Computed values

LiNO3 (lithium nitrate) (R-3c) was studied in HSE06, where its computed smallest direct band-gap energy E_g,dir equals 5.58 eV and its computed electronic band gap E_g with SOC included equals 5.19 eV.